Simulation summary

Calculations on GdNiSn (Pnma) with r2SCAN meta-GGA yield a Gd 5d contribution to N(E_F) in states per eV per Gd atom of 0.63, a Gd 4f contribution to N(E_F) in states per eV per Gd atom of 0.039, a Ni 3d contribution to N(E_F) in states per eV per Ni atom of 0.61, a Sn 5s contribution to N(E_F) in states per eV per Sn atom of 0.028 and a Sn 5p contribution to N(E_F) in states per eV per Sn atom of 0.46.
Calculations on YRu4P2 (P4_2/mnm) with r2SCAN meta-GGA yield an Y 4d contribution to N(E_F) in states per eV per Y atom of 0.26, a Ru 4d contribution to N(E_F) in states per eV per Ru atom of 1.11 and a P 3p contribution to N(E_F) in states per eV per P atom of 0.14.
With r2SCAN meta-GGA, we obtain for Ni2SnTe (P-6m2) a Ni 3d contribution to N(E_F) in states per eV per Ni atom of 0.47, a Sn 5s contribution to N(E_F) in states per eV per Sn atom of 0.10, a Sn 5p contribution to N(E_F) in states per eV per Sn atom of 0.20, a Te 5s contribution to N(E_F) in states per eV per Te atom of 0.023 and a Te 5p contribution to N(E_F) in states per eV per Te atom of 0.40.
With r2SCAN meta-GGA, we obtain for Gd2AgSi3 (Imm2) a Gd 5d contribution to N(E_F) in states per eV per Gd atom of 0.60, a Gd 4f contribution to N(E_F) in states per eV per Gd atom of 0.047, an Ag 4d contribution to N(E_F) in states per eV per Ag atom of 0.050 and a Si 3p contribution to N(E_F) in states per eV per Si atom of 0.17.
With r2SCAN meta-GGA, we obtain for Ag6ZnGa8 (R-3) an Ag 4d contribution to N(E_F) in states per eV per Ag atom of 0.049, a Zn 3d contribution to N(E_F) in states per eV per Zn atom of 0.003, a Ga 4s contribution to N(E_F) in states per eV per Ga atom of 0.10 and a Ga 4p contribution to N(E_F) in states per eV per Ga atom of 0.28.
Calculations on RhAl4 (C2/c) with r2SCAN meta-GGA yield a Rh 4d contribution to N(E_F) in states per eV per Rh atom of 0.18 and an Al 3p contribution to N(E_F) in states per eV per Al atom of 0.16.
With r2SCAN meta-GGA, we obtain for Ti5NbAl2 (I4/mmm) a Ti 3d contribution to N(E_F) in states per eV per Ti atom of 0.78, a Nb 4d contribution to N(E_F) in states per eV per Nb atom of 0.61 and an Al 3p contribution to N(E_F) in states per eV per Al atom of 0.26.
With r2SCAN meta-GGA, we obtain for Sc2TiPd5 (Pbam) a Sc 3d contribution to N(E_F) in states per eV per Sc atom of 0.46, a Ti 3d contribution to N(E_F) in states per eV per Ti atom of 1.79 and a Pd 4d contribution to N(E_F) in states per eV per Pd atom of 0.23.
With r2SCAN meta-GGA, we obtain for Mg7Pt2Au2 (Imm2) a Pt 5d contribution to N(E_F) in states per eV per Pt atom of 0.12 and an Au 5d contribution to N(E_F) in states per eV per Au atom of 0.036.
With r2SCAN meta-GGA, we obtain for Ag2CdGeO4 (I-4) an Ag 4d contribution to N(E_F) in states per eV per Ag atom of 0.028, a Cd 4d contribution to N(E_F) in states per eV per Cd atom of 0.004, a Ge 4s contribution to N(E_F) in states per eV per Ge atom of 0.001, a Ge 4p contribution to N(E_F) in states per eV per Ge atom of 0.00 and an O 2p contribution to N(E_F) in states per eV per O atom of 0.017.
Calculations on La2GaSn (P21/m) with r2SCAN meta-GGA yield a La 5d contribution to N(E_F) in states per eV per La atom of 0.64, a La 4f contribution to N(E_F) in states per eV per La atom of 0.047, a Ga 4s contribution to N(E_F) in states per eV per Ga atom of 0.008, a Ga 4p contribution to N(E_F) in states per eV per Ga atom of 0.17, a Sn 5s contribution to N(E_F) in states per eV per Sn atom of 0.008 and a Sn 5p contribution to N(E_F) in states per eV per Sn atom of 0.10.
Calculations on CrB-type NdPt with r2SCAN meta-GGA yield a Nd 5d contribution to N(E_F) in states per eV per Nd atom of 0.80 and a Pt 5d contribution to N(E_F) in states per eV per Pt atom of 0.13.